Simulation summary

crystal	system	theory	shortest distance from the central manganese atom to a ligand carbon atom [angstrom]	longest Mn–C distance from the central atom to a ligand [angstrom]	center–ligand internuclear distance R(Mn–O) [angstrom]	carbon–manganese–cyclopentadienyl angle [deg]	angle subtended at Mn by C and O [deg]	Cp–Mn–O bond angle [deg]
gaseous MnCp(CO)(OH2)⁺	sextet, cation of: aqua(carbonyl)(cyclopentadienyl)manganese	ωB97X-D3(BJ)	2.304	2.327	2.154	130	98	132